{"compound": "gas-phase reaction Al(CH₃CH(CH₃)O)(CH₃)₂ + HBr → Al(CH₃)₂Br + CH₃CH(CH₃)OH", "method": "ωB97X-D3(BJ)", "Al–O bond distance (reacting bond, first reactant) [Å]": 1.70, "MBO of the reacting Al–O bond in reactant 1": 1.14, "Hirshfeld charge of Al in the first reactant [e]": 0.61, "separation between the H and Br atoms of the second reactant's reacting bond [Å]": 1.42, "H–Br Mayer bond order in the second reactant (reacting bond)": 0.99}
{"compound": "gas-phase formation of Al(CH₃CH₂O)(CH₃)₂ and H₂ from AlH(CH₃)₂ and CH₃CH₂OH by protonolysis", "method": "ωB97X-D3(BJ)", "Al-O distance (new bond, first product) [Å]": 1.70, "MBO(Al–O) for the new bond in the first product": 1.14, "Hirshfeld charge of Al in the first product [e]": 0.61, "second-product H–H separation for the newly formed bond [Å]": 0.76, "Mayer bond order between the two newly bonded H atoms of the second product": 1.00}